Computed values

With r2SCAN+rVV10, we obtain for an isolated slab with 8 metal-atom layers built from bulk ferroelectric Pca21 ZrO2 in the (011) orientation (polar c axis, coverage of 1 H2O per 38 Å² on each face) (remark: not checked against measurements; includes the effect of the field from its faces' net charge; it may have no barrier to the lower form; only metastable) a half the slab's total excess 2D stress along the 5.27 Å lattice vector (tensile positive) of -1.04 N/m, a surface excess stress per side of the slab, at right angles to the 5.27 Å cell axis (negative if compressive) of 0.28 N/m and a magnitude of the excess shear stress per face along the 5.27 Å cell edge of 0.07 N/m.